According to SevenNet-l3i5 (machine-learned potential), the (001) surface of Hf2WTiO8 [Immm] (10.1 Å film) has an E_surf of 0.8 J/m^2.

At the r2SCAN+rVV10 level, the point defect Hf(Ta) in 2H-TaS2 (substitution level 1/8) (remark: doubtful: the cells may differ in a second way, such as a distortion that only some of them made, so their differences needn't come from the stated change) shows an electronic DOS in a window of about ±0.4 eV centered on the Fermi energy of 0.518 states/eV per atom.

According to HSE06, monoclinic ScIn2Al2N5 [No. 8] has a Voigt–Reuss–Hill shear modulus of 73.37 GPa, a Hill-averaged Young's modulus of 192.1 GPa, a νH of 0.309, an isotropic aggregate VP of 7.220 km/s, a S-wave velocity of the polycrystalline material of 3.796 km/s and a Debye temperature from elastic wave velocities of 537.5 K.

According to PBEsol, a neutral H interstitial in Ba2Rh [P-3m1] (36-atom cell) has an electronic DOS in a window of about ±0.4 eV centered on the Fermi energy of 0.619 states/eV per atom.

According to LDA, the (100) surface of Ag3PSe4 [Pmn21] (7.8 Å film) has an ionization energy of 5.7 eV.

At the PBEsol level, a cubic MgScZrIr(110) slab [No. 216] (thickness t = 18.8 Å) (remark: doubtful: the cells may differ in a second way, such as a distortion that only some of them made, so their differences needn't come from the stated change) shows a WF of 3.1 eV.

According to r2SCAN, hexagonal Nb2Fe3Al [No. 194] has a computed Eg of 0.0 eV.

According to r2SCAN, the point defect Tl(In) in tetragonal Ti2MnIn [No. 123] (substitution level 1/8) has an electronic DOS in a window of about ±0.4 eV centered on the Fermi energy of 0.532 states/eV per atom.

At the PBEsol level, a (11-20) film of SrAl2H2 (about 14 Å thick, with F for the outermost H) shows an electronic DOS in a window of about ±0.2 eV centered on the Fermi energy of 0.249 states/eV per atom.

At the BLYP level, the neutral point defect Tl(Cs) in tetragonal CsMgTlF4 [No. 107] (pure-element reservoirs, 35-atom supercell) (remark: doubtful: it includes the strain energy of another functional's geometry) shows an energy of formation of 1.7 eV.

At the HSE06+D3 level, a 2D form of rhombohedral HfSeH2 [No. 166] (3-layer-thick film) shows a computed Eg of 1.3 eV.

At the HSE06 level, orthorhombic RbCsAu4AsP [No. 22] shows a computed Eg of 1.7 eV.

At the CHGNet 0.3.0 (machine-learned potential) level, the (100) surface of CeTiGe [P4/nmm] (10.0 Å film) shows an E_surf of 1.0 J/m^2.

According to HSE06, a (0001)-oriented film of Fe7Ni2 (slab thickness ca. 7 Å, Miller indices {111} in the underlying cubic lattice, Ru substitution at the outermost Fe positions) has an electronic DOS in a window of about ±0.2 eV centered on the Fermi energy of 0.289 states/eV per atom, a spin polarization P close to the Fermi level of -25.04 % and a highest spin moment of any atom of 3.279 μB.

According to r2SCAN+rVV10, tetragonal RuNi8 [No. 139] has an electronic DOS in a window of about ±0.4 eV centered on the Fermi energy of 0.975 states/eV per atom, a spin polarization P close to the Fermi level of -56.52 % and a highest spin moment of any atom of 1.576 μB.

At the r2SCAN+rVV10 level, a rhombohedral BaNi3(11-20) slab [No. 166] (thickness t = 10.2 Å) (remark: doubtful: the cells may be in different spin or electronic states, so their differences needn't come from the stated change) shows an E_surf of 1.4 J/m^2.